## V_O in a-Sn-Zn-O (Sn:Zn = 2:1)
HISS results
remark: a learned potential made the glass; not checked against measurements
standard deviation over sites of the lowest single-hop barrier (charge +2, the vacancy moves): 0.60 eV

## amorphous indium aluminum zinc oxide (In:Al:Zn = 3:1:2 in atomic ratio) with interstitial hydrogen
r2SCAN results
remark: a learned potential made the glass; not checked against measurements
standard deviation over sites of the lowest single-hop barrier (charge +1, the proton moves to another O): 0.33 eV

## amorphous indium gallium zinc oxide (In:Ga:Zn = 2:3:1 in atomic ratio) with interstitial chlorine
HSE06 (relaxed in HSE06) results
remark: a learned potential made the glass; not checked against measurements; a lower hop is often missed; one hop doesn't show how mobile it is
standard deviation over sites of the lowest single-hop barrier (charge -1, Cl moves to another place): 0.54 eV

## amorphous aluminum tin zinc oxide (Al:Sn:Zn = 1:2:4 in atomic ratio) with interstitial hydrogen
HSE06 (relaxed in HSE06) results
remark: a learned potential made the glass; not checked against measurements; in r2SCAN it would probably ionise first at some sites
standard deviation over sites of the lowest single-hop barrier (charge -1, H moves among the metals): 0.42 eV

## F dopant at the O site of amorphous In-Ga-O with cation ratio In:Ga = 1:2
r2SCAN results
remark: a learned potential made the glass; not checked against measurements; a lower hop is often missed; one hop doesn't show how mobile it is; the sites that gave a value needn't be typical
standard deviation over sites of the lowest single-hop barrier (charge +1, F moves to another place): 0.71 eV

## single F-for-O substitution in an amorphous oxide with cation composition In:Ga:Zn = 2:2:1
HSE06 results
remark: a learned potential made the glass; not checked against measurements; a lower hop is often missed; one hop doesn't show how mobile it is
standard deviation over sites of the lowest single-hop barrier (charge +1, F moves to another place): 0.48 eV

## vacant O site in amorphous In–Ga–Sn oxide (In:Ga:Sn = 4:1:1)
HSE06 (relaxed in HSE06) results
remark: a learned potential made the glass; not checked against measurements
standard deviation over sites of the lowest single-hop barrier (charge +2, the vacancy moves): 0.43 eV

## Cl_O in a-InGaZnO₄
r2SCAN results
remark: a learned potential made the glass; not checked against measurements; a lower hop is often missed; one hop doesn't show how mobile it is
standard deviation over sites of the lowest single-hop barrier (charge +1, Cl moves to another place): 0.90 eV

## single Cl-for-O substitution in an amorphous oxide with cation composition In:Ga:Zn = 1:3:2
r2SCAN results
remark: a learned potential made the glass; not checked against measurements; a lower hop is often missed; one hop doesn't show how mobile it is
standard deviation over sites of the lowest single-hop barrier (charge +1, Cl moves to another place): 0.65 eV

## V_O filled by one H in amorphous In-Si-O, In:Si = 5:1
HISS results
remark: a learned potential made the glass; not checked against measurements; in r2SCAN it would probably ionise first at some sites
standard deviation over sites of the lowest single-hop barrier (charge +1, from H on metal to a hydroxyl): 0.58 eV
standard deviation over sites of the lowest single-hop barrier (charge +1, H moves among the metals): 0.57 eV

## amorphous indium scandium oxide (In:Sc = 5:1 in atomic ratio) with interstitial hydrogen
HISS results
remark: a learned potential made the glass; not checked against measurements; only 4 of 12 sites gave a value; in r2SCAN it would probably ionise first at most sites
standard deviation over sites of the lowest single-hop barrier (charge -1, from H on metal to a hydroxyl): 0.34 eV

## amorphous gallium zinc oxide (Ga:Zn = 1:2 in atomic ratio) with interstitial oxygen
HSE06 results
remark: a learned potential made the glass; not checked against measurements; it may sooner change its charge at some sites; a lower hop is often missed
standard deviation over sites of the lowest single-hop barrier (charge -2, the spare oxide ion moves on): 0.35 eV